Calculated properties

HSE06 predicts that S substituting for O (site 3 of 3) in BaHfP2O8 in C2/m (1 in 32) has a lattice parameter a of 8.661 Å, a lattice parameter b of 5.345 Å, a c of 7.995 Å, an average distance from the dopant atom to the nearest neighboring atom of 2.034 Å and a relative change in volume per atom of 2.071 %.
r²SCAN gives Au substituting for Pd (3-fold site) in Sr2Pd4As3 in I-4m2 (1 in 20) a lattice parameter a of 4.336 Å, a c of 20.05 Å, an average bond length at the dopant site (3 nearest neighbors) of 2.524 Å and a relative change in volume per atom of 0.494 %.
r²SCAN gives Nb on the Hf site (site 1 of 5) in ordered Hf3In0.75Ga0.25 in P4/mmm, #123 (substituted fraction x = 1/24) a lattice parameter a of 4.385 Å, a c of 17.42 Å, an average bond length at the dopant site (12 nearest neighbors) of 3.079 Å and a relative change in volume per atom of -0.574 %.
r²SCAN gives Pb4Sn2S3Te3 in P3m1, #156 a lattice parameter a of 4.383 Å and a c of 21.66 Å.
PBEsol gives PuRh3 in R-3m a lattice parameter a of 5.564 Å, a c of 6.806 Å, a ρ of 15.09 g/cc, an average nearest-neighbour interatomic distance of 2.780 Å and an average distance d_avg from Pu to the 12 nearest atoms of 2.781 Å.
r²SCAN predicts that Ba on the Rb site in RbYS2 in R-3m, #166 (substituted fraction x = 1/7) has a lattice parameter a of 4.068 Å, a c of 22.61 Å, an average bond length at the dopant site (6 nearest neighbors) of 3.220 Å and a relative change in volume per atom of -1.457 %.
r²SCAN predicts that Te on the As site in Ga2Al2AsSb3 in C2, #5 (substituted fraction x = 1/4) has a lattice parameter a of 13.50 Å, a lattice parameter b of 6.104 Å, a c of 6.098 Å, an average bond length at the dopant site (4 nearest neighbors) of 2.739 Å and a relative change in volume per atom of 2.598 %.
PBEsol predicts that MnCr2S4 in P-1, #2 has a lattice parameter a of 3.352 Å, a lattice parameter b of 5.871 Å and a c of 6.458 Å.